Simulation summary

rev-vdW-DF2 gives the elementary step CH3CCCCH2* + O* → CH3CCCCH* + OH* on Mo(110) (remark: not checked against measurements) a ΔE_rxn (species adsorbed separately) of 0.39 eV.

HSE06-D3(BJ)//r²SCAN+rVV10 predicts that the reaction O-H* + Hf(NMe2)4 → O-Hf(NMe2)3* + HNMe2 (Hf(NMe2)4 = tetrakis(dimethylamido)hafnium) at a full inhibitor layer of CF3COOH (bound by CF3COOH + OH* → C2O2F3* + H2O; 3.4 per nm²) on amorphous SiO2 with 4.1 OH/nm² (lateral cell area: 1.45 nm²) (remark: not checked against measurements; one patch of a glass that a learned potential made; the slab has a lower form) has a reaction energy from the separated reactants to the adsorbed products of -0.27 eV and a ΔE_rxn (separated reactants → separated products) of -0.13 eV.

HSE06-D3(BJ)//r²SCAN+rVV10 with a CCSD(T) cluster correction predicts that the etch step (*Si)2(*SiCl)Si• + FNO(g) → (*Si)2(*SiCl)SiF + NO(g) (the dangling bond taking F from FNO) on dimerized Si(100)-(2×1) with one terminal Si-Cl bond per dimer atom (periodic slab with a lateral area of 1.18 nm²) (remark: not checked against measurements) has a ΔE (separated reactants → separated products) of -3.20 eV.

optB88-vdW//rev-vdW-DF2 predicts that the reaction CH2NH2* → CH2* + NH2* on W(110) (remark: not checked against measurements) has a ΔE_rxn (species adsorbed separately) of -1.06 eV.

optB88-vdW//rev-vdW-DF2 gives the reaction HN(CH3)2* → CH3NHCH2* + H* on Ru(10-11) (remark: not checked against measurements) a ΔE_rxn (species adsorbed separately) of -0.31 eV.

rev-vdW-DF2//r²SCAN+rVV10 predicts that the reaction RuO4 → RuO3* + O* at a full inhibitor layer of butanethiol (bound by BuSH → C4H9S* + ½ H2; 5.6 per nm²), less one molecule per cell, on clean (100)-oriented TiN surface (lateral cell area: 1.78 nm²) (remark: not checked against measurements; the inhibitors move aside, over an unknown barrier; the reference layer relaxed to a lower form) has a reaction energy from the separated reactants to the adsorbed products of -4.11 eV.

r²SCAN+rVV10//rev-vdW-DF2 predicts that HCO* -> CH* + O* on RhSi(011) with the MnP structure, Si-terminated, in the b < a < c setting (remark: not checked against measurements) has a ΔE_rxn (species adsorbed separately) of 0.67 eV.

r²SCAN+rVV10 predicts that the etch step Cl2(g) → 2 Cl (each on 3 Pd) (Cl2 breaking its Cl-Cl bond) on uncovered Pd(111) surface (lateral cell area of 1.05 nm²) (remark: not checked against measurements; r2SCAN+rVV10's magnetism here may be an artefact) has a reaction energy referenced to the separated reactants of -4.08 eV.

r²SCAN+rVV10//rev-vdW-DF2 gives the dissociation of adsorbed SiH2Cl into adsorbed SiH2 and Cl on Ir(111) (remark: not checked against measurements) a ΔE_rxn (species adsorbed separately) of -0.36 eV.

rev-vdW-DF2//r²SCAN+rVV10 gives the reaction CHO2* → H* + CO2 at a full inhibitor layer of HCOOH (bound by HCOOH → CHO2* + ½ H2; 6.7 per nm²) on Cu (111), bare (lateral cell area: 1.48 nm²) (remark: r2SCAN+rVV10 missed its lab check on layers' densities and losses; other bonds change too) an energy of reaction to the adsorbed products of 0.01 eV, a ΔE_r (gaseous product desorbed) of 0.36 eV and a byproduct desorption energy, E_des of 0.36 eV.

rev-vdW-DF2//r²SCAN+rVV10 predicts that the reaction N-H* + Si2Cl6 → N-Si(SiCl3)Cl2* + HCl on amorphous Si3N4 with 4.3 NH2 and 4.3 NH per nm² (1.16 nm² cell) (remark: not checked against measurements; its edge-sharing tetrahedra may be unusually reactive; one patch of a glass that a learned potential made; the slab has a lower form) has a ΔE_rxn (separated reactants → separated products) of -0.31 eV.

RPBE//rev-vdW-DF2 gives the reaction TiCpCl3* + H* → TiCl3* + CpH* on Al-terminated γ-TiAl(110) (remark: this method puts whole depositions too far uphill; may include the slab's own magnetism) a ΔE_rxn (species adsorbed separately) of 0.59 eV.

optB88-vdW//r²SCAN+rVV10 predicts that the reaction butanal → C4H7O* + H* (as an enolate) on amorphous Al2O3 with 7.2 OH per nm² (1.11 nm² cell) (remark: not checked against measurements; one patch of a glass that a learned potential made; the slab has a lower form) has a ΔE, separated reactants → adsorbed products, annealed surface of -0.36 eV.

r²SCAN+rVV10//rev-vdW-DF2 gives the splitting of surface-bound MoO(NH3)Cl3 into surface-bound MoO(NH3)Cl2 and one chlorine adatom on the (001) face of beta-Mo2N terminated by molybdenum and nitrogen (remark: this method puts whole depositions too far uphill) a ΔE_rxn (species adsorbed separately) of 0.11 eV.

rev-vdW-DF2//r²SCAN+rVV10 gives the reaction [C2H5S]* + HfCl4 → Cl* + [C2H5S]HfCl3 at a full inhibitor layer of ethanethiol (bound by EtSH + OH* → C2H5S* + H2O; 3.3 per nm²) on amorphous HfO2 with 6.7 OH/nm² (lateral cell area: 1.19 nm²) (remark: not checked against measurements; in the adsorbed product the ligand only bridges to the surface; one patch of a glass that a learned potential made) a reaction energy from the separated reactants to the adsorbed products of -0.99 eV.

RPBE//rev-vdW-DF2 predicts that the reaction CH3CH2CH3* → CH3CH2CH2* + H* on Si-terminated C49-TiSi2(021) (axes a < c < b) (remark: not checked against measurements) has a ΔE_rxn (species adsorbed separately) of -0.12 eV.

RPBE//rev-vdW-DF2 predicts that the reaction Ni(tmeda)Cl2* + SiH3* → Ni(tmeda)Cl* + SiH3Cl* on Si-terminated NiSi2(111) (tmeda: tetramethylethylenediamine) (remark: this method puts whole depositions too far uphill) has a ΔE_rxn (species adsorbed separately) of -0.65 eV.

r²SCAN+rVV10 predicts that the reaction Si-Si + H2 → Si-H + H-Si of one molecule with one Si-Si bond in H12Si108 model of a-Si:H with 10% H (representative site, bond length 2.44 Å, first shell of attacked Si: 4 Si, first shell of leaving Si: 4 Si at 99°, 107°, 132° to the bond) (remark: this method missed its lab check on reaction energies; a learned potential made the glass; some cells of the glass have a lower form) has a reaction energy relative to the gas-phase molecule and the pristine glass (negative = exothermic) of 0.73 eV.

r²SCAN+rVV10//rev-vdW-DF2 predicts that the reaction cyclo[CH(SiCl)CHCHCHCH]* → (Cp)* + SiCl* on Si-terminated ZrSi2(021) (axes c < a < b) (remark: not checked against measurements) has a ΔE_rxn (species adsorbed separately) of -0.57 eV.

r²SCAN+rVV10//rev-vdW-DF2 gives the reaction NH2* + O* → NH* + OH* on Rh(111) (remark: not checked against measurements; the slab's lower magnetic state isn't used) a ΔE_rxn (species adsorbed separately) of -0.06 eV.

optB88-vdW//r²SCAN+rVV10 predicts that the reaction O-H* + CoCp(CO)2 → O-Co(CO)2* + CpH (CoCp(CO)2 = dicarbonyl(cyclopentadienyl)cobalt) on Cu2O(100) with 5.6 bridging OH/nm² (model of native copper oxide) (lateral cell area: 1.43 nm²) (remark: not checked against measurements) has a reaction energy from the separated reactants to the adsorbed products of 0.15 eV and a ΔE_rxn (separated reactants → separated products, surface annealed) of 0.60 eV.

optB88-vdW//rev-vdW-DF2 gives WOCl* → WCl* + O* on the Si-terminated tetragonal WSi2(112) surface (remark: this method puts whole depositions too far uphill; the surface itself rearranges) a ΔE_rxn (species adsorbed separately) of 0.03 eV.

rev-vdW-DF2 gives decomposition of surface-bound C2H2 to CHC* and H* on Ru/Si-terminated CsCl-type RuSi (110) (remark: not checked against measurements) a ΔE_rxn (species adsorbed separately) of 0.38 eV.

rev-vdW-DF2 gives the surface step SiCH3* + H* → CH4* + Si* over Ni/Si-terminated NiSi(111) (remark: not checked against measurements) a ΔE_rxn (species adsorbed separately) of 0.64 eV.

rev-vdW-DF2 predicts that the reaction AlF3* → AlF2* + F* on Al-terminated Al3Ti(110) (remark: this method puts whole depositions too far uphill) has a ΔE_rxn (species adsorbed separately) of 0.53 eV.

RPBE//rev-vdW-DF2 predicts that the reaction CH3C(CH)NC(CH3)N* → CH3C(CH)N* + CH3CN* on Al/Ni-terminated NiAl(110) (remark: not checked against measurements) has a ΔE_rxn (species adsorbed separately) of 0.39 eV.

HSE06-D3(BJ)//r²SCAN+rVV10 gives the reaction CH3* + H* → CH2* + H2(g) (elimination from an adsorbed fragment; the group's H leaves with the other site's H) at an atom of a step's edge and the lower terrace's nearest (C-CH3 and Si-H) on stepped 4H-SiC(0001) surface with bilayer steps, H-terminated except at the reaction site (2.62 nm² slab cell) (remark: not checked against measurements) a net reaction energy to the desorbed, separated products of 2.15 eV, a reaction energy with products still adsorbed of 2.08 eV and an E_des (product) of 0.07 eV.